Computed values

(10-10)-oriented Cd1 Se4 Sn3 surface (#166), 3.6 Å film by DFT-HSE06 -> calculated band gap 0.76 eV
HfRu2Ge (Fm-3m), (110) surface, 6.6 Å film by r2SCAN+SOC (remark: doubtful: it includes the strain energy of another functional's geometry) -> E_surf 2.26 J/m²